Computed values

Formula & Space group & Case & Functional & Result \\
\hline
CrFeRh$_{14}$ & P4/mmm, #123 & copper-for-rhodium substitution (Cu$_{Rh}$) (site 2 of 5), substitution level 1/28 & DFT-r2SCAN & mean density of states in a window of roughly ±0.4 eV centred on E$_{F}$ 1.116 states/eV per atom; spin polarization near E$_{F}$ 12.30 %; net spin magnetic moment per cell 7.88 μB; maximum local spin moment 3.390 μB \\
Co$_{4}$Mn$_{2}$TaV & P4/mmm, #123 & - & DFT-PBEsol & mean density of states in a window of roughly ±0.4 eV centred on E$_{F}$ 0.833 states/eV per atom; spin polarization near E$_{F}$ 23.06 %; maximum local spin moment 3.135 μB; enthalpy of mixing ΔH$_{mix}$ from the Fm$\bar{3}$m end members TaMnCo$_{2}$ and VMnCo$_{2}$ 5.127 meV/atom \\
Fe$_{7}$Ni & R$\bar{3}$m, #166 & neutral missing iron atom (v$_{Fe}$) (site 1 of 4), 32-atom simulation cell & DFT-PBEsol & mean density of states in a window of roughly ±0.4 eV centred on E$_{F}$ 1.107 states/eV per atom; spin polarization near E$_{F}$ -12.80 %; net spin magnetic moment per cell 67.09 μB; maximum local spin moment 2.582 μB \\
Ag$_{2}$CuMg & I$\bar{4}$m2, #119 & - & OFR2 & mean density of states in a window of roughly ±0.4 eV centred on E$_{F}$ 0.294 states/eV per atom \\
Ag$_{2}$Cu$_{3}$In & P3m1, #156 & neutral missing copper atom (v$_{Cu}$) (site 1 of 6), 48-atom simulation cell & DFT-r2SCAN & mean density of states in a window of roughly ±0.4 eV centred on E$_{F}$ 0.306 states/eV per atom \\
NbPtSi & Pnma & - & DFT (LDA) & mean density of states in a window of roughly ±0.4 eV centred on E$_{F}$ 0.577 states/eV per atom \\
YScAg4 & Cmmm & - & DFT-PBEsol & mean density of states in a window of roughly ±0.4 eV centred on E$_{F}$ 0.413 states/eV per atom \\
Ga$_{2}$MgPt$_{2}$Zn$_{2}$ & R$\bar{3}$m, #166 & palladium-for-platinum substitution (Pd$_{Pt}$), substitution level 1/8 & DFT-HSE06 & mean density of states in a window of roughly ±0.4 eV centred on E$_{F}$ 0.214 states/eV per atom \\
Ni$_{3}$Sc$_{2}$Si & P6$_{3}$/mmc, #194 & neutral missing nickel atom (v$_{Ni}$), 36-atom simulation cell & DFT-HSE06 & mean density of states in a window of roughly ±0.4 eV centred on E$_{F}$ 0.421 states/eV per atom \\
NbWMo6 & P4/mmm & neutral Nb-on-W antisite, 32-atom cell & OFR2 & mean density of states in a window of roughly ±0.4 eV centred on E$_{F}$ 0.499 states/eV per atom \\
CuPt$_{2}$Zn & R$\bar{3}$m, #166 & neutral missing zinc atom (v$_{Zn}$), 36-atom simulation cell & DFT-r2SCAN & mean density of states in a window of roughly ±0.4 eV centred on E$_{F}$ 0.448 states/eV per atom \\
AuIr$_{2}$Ta$_{2}$ & P4/mbm, #127 & - & HSE12s+SOC & mean density of states in a window of roughly ±0.4 eV centred on E$_{F}$ 0.428 states/eV per atom \\
Au$_{2}$CuTe$_{4}$Zr & Fmm2, #42 & - & DFT-r2SCAN & mean density of states in a window of roughly ±0.4 eV centred on E$_{F}$ 0.588 states/eV per atom \\
V5BGe3 & P63/mcm & Cr substituting for V (8-fold site), 1 in 20 & DFT-PBEsol & mean density of states in a window of roughly ±0.4 eV centred on E$_{F}$ 0.765 states/eV per atom \\
IrTi$_{4}$Zr & C2/m, #12 & silver-for-titanium substitution (Ag$_{Ti}$) (13-fold site), substitution level 1/24 & DFT-PBEsol & mean density of states in a window of roughly ±0.4 eV centred on E$_{F}$ 1.197 states/eV per atom \\
FeCoNi4S8 & I-4m2 & - & v2-sregTM & mean density of states in a window of roughly ±0.4 eV centred on E$_{F}$ 0.524 states/eV per atom \\